Cs3ZnBr5 in I4/mcm (under biaxial strain of -1.5% in the (001) plane) was studied in PET-OMAD-S (machine-learned potential), where its average volume per atom equals 37.2 A^3/atom.
RbWAs2F in P4/mmm was studied in PET-MAD-S 1.6 (machine-learned potential), where its average volume per atom equals 21.4 A^3/atom.